We ran MACE-MPA-0 (machine-learned potential) on CrZn (P4/nmm, #129) and found that its incompressibility is 77 GPa.
When ZnSnCl6 (P3) is calculated with PET-MAD-S 1.6+D3(BJ) (machine-learned potential), the incompressibility is 26 GPa.